Computed values

wurtzite GaN, defect pair of a Mg substitutional on Ga and a Zn substitutional on Ga, most stable configuration of each charge state; DD-r2SCAN (remark: the pair may not be bound; its two charges lie on unlike sites or axes; not checked against measurements); (-1/-2) double acceptor level above the valence band 1.32 eV; dε(-1/-2)/dP, referenced to the VBM 3 meV/GPa; pressure coefficient of the energy separation from the (-1/-2) level up to the CBM 35 meV/GPa